DFT results

Si/Ge0.96875Sn0.03125 on Si0.95Ge0.05(110) / HSE06 with spin–orbit coupling / Ec(second layer) - Ec(first layer): 0.0800 eV / Ev(first layer) - Ev(second layer): -1.12 eV / computed band gap of the first layer: 1.11 eV / computed band gap of the second layer: 0.0647 eV
junction between SiGe (Ge content 87.5%) and SiGe (Ge content 50%) on a (001) Si₀.₃₇₅Ge₀.₆₂₅ substrate / HSE06 with spin–orbit coupling / Ec(second layer) - Ec(first layer): -0.280 eV / Ev(first layer) - Ev(second layer): 0.346 eV / computed band gap of the first layer: 0.834 eV / computed band gap of the second layer: 0.900 eV
junction between InGaAs (In content 50%) and Al₀.₂₅Ga₀.₇₅As₀.₆₂₅Sb₀.₃₇₅ on a (001) InP substrate / HSE06 with spin–orbit coupling / Ec(second layer) - Ec(first layer): 0.564 eV / Ev(first layer) - Ev(second layer): -0.231 eV / computed band gap of the first layer: 0.652 eV / computed band gap of the second layer: 0.985 eV
junction between Si and Ge on a (001) Si₀.₅₉₃₇₅Ge₀.₄₀₆₂₅ substrate / HSE06 with spin–orbit coupling / Ec(second layer) - Ec(first layer): 0.647 eV / Ev(first layer) - Ev(second layer): -0.836 eV / computed band gap of the first layer: 0.854 eV / computed band gap of the second layer: 0.664 eV [experiment: the interface of Si with Ge: conduction band offset 0.05 eV (in size, (001) face, Ge deposited by CVD on (001) Si, probably not pseudomorphic, reverse-bias capacitance), valence band offset 0.81 eV (Ge's edge is the higher, (001) face, pseudomorphic, Ge strained to cubic Si, in situ XPS)]
junction between β-Al₀.₂₅In₀.₅Ga₁.₂₅O₃ and β-Al₀.₅In₀.₂₅Ga₁.₂₅O₃ on a (010) β-Al₀.₂₅In₀.₂₅Ga₁.₅O₃ substrate / a dielectric-dependent hybrid with spin–orbit coupling / Ec(second layer) - Ec(first layer): 0.486 eV / computed band gap of the first layer: 4.57 eV / computed band gap of the second layer: 5.11 eV
junction between In₀.₅Al₀.₃₁₂₅Ga₀.₁₈₇₅As and GaAsSb (Sb content 93.75%) on a (110) InP substrate / HSE06 with spin–orbit coupling / Ec(second layer) - Ec(first layer): 0.354 eV / Ev(first layer) - Ev(second layer): -1.03 eV / computed band gap of the first layer: 1.11 eV / computed band gap of the second layer: 0.428 eV
junction between InGaAs (In content 37.5%) and AlGaAs (Al content 50%) on a (001) GaAs substrate / HSE06 with spin–orbit coupling / Ec(second layer) - Ec(first layer): 0.696 eV / Ev(first layer) - Ev(second layer): 0.438 eV / computed band gap of the first layer: 0.823 eV / computed band gap of the second layer: 1.96 eV
GaAs0.1875Sb0.8125/In0.5625Al0.4375As on GaSb(001) / HSE06 with spin–orbit coupling / Ec(second layer) - Ec(first layer): -0.120 eV / Ev(first layer) - Ev(second layer): 0.636 eV / computed band gap of the first layer: 0.371 eV / computed band gap of the second layer: 0.887 eV
junction between SiGe (Ge content 75%) and SiGe (Ge content 25%) on a (001) Si₀.₅Ge₀.₅ substrate / HSE06 with spin–orbit coupling / Ec(second layer) - Ec(first layer): -0.385 eV / Ev(first layer) - Ev(second layer): 0.406 eV / computed band gap of the first layer: 0.848 eV / computed band gap of the second layer: 0.869 eV
junction between InGaAs (In content 87.5%) and Al₀.₆₂₅Ga₀.₃₇₅As₀.₆₈₇₅Sb₀.₃₁₂₅ on a (001) In₀.₃₇₅Al₀.₆₂₅As substrate / HSE06 with spin–orbit coupling / Ec(second layer) - Ec(first layer): 1.11 eV / Ev(first layer) - Ev(second layer): 0.111 eV / computed band gap of the first layer: 0.376 eV / computed band gap of the second layer: 1.59 eV
junction between CdTe and ZnMgTe (Zn content 6.25%) on a (001) CdTe substrate / HSE06 with spin–orbit coupling / Ec(second layer) - Ec(first layer): 0.936 eV / Ev(first layer) - Ev(second layer): 0.608 eV / computed band gap of the first layer: 1.27 eV / computed band gap of the second layer: 2.81 eV
junction between GaAsSb (Sb content 50%) and InAlAs (In content 18.75%) on a (001) GaAs₀.₆₈₇₅Sb₀.₃₁₂₅ substrate / HSE06 with spin–orbit coupling / Ec(second layer) - Ec(first layer): 0.156 eV / Ev(first layer) - Ev(second layer): 0.936 eV / computed band gap of the first layer: 0.804 eV / computed band gap of the second layer: 1.90 eV